When an O vacancy near the interface of SiO2 on Si0.75Ge0.25(001) strained to Si (5.7 Å into the amorphous SiO2 from interface 1, total charge 0, reaction: Si-Si + a free H atom → Si• + H-Si, or a bridge of H) is calculated with HISS + transition-state theory with a kT/h prefactor (remark: one path at one site in one model; may include a change elsewhere in the stack; not checked against measurements), the log10 kr (s⁻¹, ZPE-corrected, T = 125 °C) is -11.0 and the log10 kr (s⁻¹, ZPE-corrected, T = 400 °C) is -1.0.